First-principles data

When SrGa2Te4 [Cccm] is calculated with r²SCAN+rVV10, the formation energy from the elements is -0.88 eV/atom.
When Hf4MoN4 [I4/m] is calculated with r²SCAN+rVV10, the K_0 is 263 GPa.
We ran r2SCAN on Ba2SrTeO6 [R-3] and found that its formation energy from the elements is -2.56 eV/atom.
We ran r2SCAN on pyrochlore Tl2Ir2O7 and found that its volume is 12.2 Å^3/atom.
When KRhCd3 [Imma] is calculated with r²SCAN+rVV10, the formation energy from the elements is -0.08 eV/atom.
We ran r2SCAN on Th5Ru19P12 [P-62m] and found that its K_0 is 231 GPa.
We ran RPA, on RPBE's structures on the (101) surface of PtGe2 [Pnnm] (sites: 1) and found that its E_ads(O) from the RPA is 0.06 eV, its CO adsorption energy E_ads calculated within the random-phase approximation (RPA) is -0.60 eV and its E_ads(O) − E_ads(CO) (RPA) is 0.66 eV.
When Li2CdZnP2 [R3m] is calculated with r2SCAN, the elastic shear modulus is 46 GPa and the Young's modulus of elasticity is 112 GPa.
We ran r2SCAN on Mo11RuSi24 [P1] and found that its crystallographic density D_x is 6.36 g/cm3, its energy relative to the most stable decomposition products is 74 meV/atom and its cohesive energy per atom is 5.41 eV/atom.
When ReTe2Cl4 [I-4] is calculated with HSE06, the computed direct band gap is 3.06 eV.
We ran RPBE on the (31-2) facet of SrPd3P2 [C2/m] and found that its work function Φ is 3.65 eV.
We ran r²SCAN+rVV10 on Ba3Lu2O6 [I4/mmm] and found that its elastic shear modulus is 43 GPa and its Young's modulus of elasticity is 114 GPa.
We ran r2SCAN on the (100) facet of Sm2(CN2)3 [C2/m] and found that its surface formation energy is 0.48 J/m2.
We ran r2SCAN on Sc4ZrNi2Bi [I4/mcm] and found that its formation energy from the elements is -0.45 eV/atom.
When the (110) facet of TaW3 [Immm] is calculated with r2SCAN, the surface formation energy is 3.77 J/m2.
We ran r²SCAN+D4 on Bi4Se3S3 [Pmc21] and found that its exfoliation energy per unit area is 27.2 meV/Å², its IP of the freestanding monolayer is 5.963 eV, its net sheet magnetisation of a free-standing layer is 0 μB per nm², its computed ΔE (lowest direct gap − fundamental gap, free-standing 1L) is 0.04 eV and its computed ΔE_g (free-standing 1L − bulk) is 0.15 eV.